crystal & symmetry & system & functional & remark & result \\
\hline
Al3Ta & I4/mmm & 0.2 at.% excess Ta, D022 structure & RPBE + transition-state theory with r²SCAN vibrations & the same calculation in r2SCAN missed its lab check on diffusion in compounds; a lower path may exist & E_a of Al net-transport diffusivity (not tracer) at 300 °C, ∥ c 2.27 eV; log10 of the mass-transport (non-tracer) diffusion coefficient of Al along the c axis in cm²/s at 100 °C -32.5; log10 of the mass-transport (non-tracer) diffusion coefficient of Al along the c axis in cm²/s at 300 °C -21.8; log10 of the mass-transport (non-tracer) diffusion coefficient of Al along the c axis in cm²/s at 400 °C -18.8 \\
Ti on the Cu site at the (112)[1-10] symmetric tilt grain boundary in θ-CuAl2 & - & 1 solute atom per 0.83 nm² & RPBE & not checked against measurements; the fracture surfaces are metastable & Rice-Wang ΔW_sep per solute, no solute migration to a better surface site after cleavage (< 0 embrittling) 0.64 eV \\